With r2SCAN+rVV10, we obtain for H/Mo(110) with 3.6 H atoms nm⁻² adsorbed on the originally clean surface (in-plane supercell area: 0.84 nm2) (remark: from a provisional projection) an initial-state average ICOHP of the back bonds to Mo left unbroken, for surface Mo that gains 1 added H neighbours of -2.27 eV and a final-state average ICOHP of the unbroken back bonds to Mo of surface Mo atoms having 1 added H neighbors of -2.18 eV.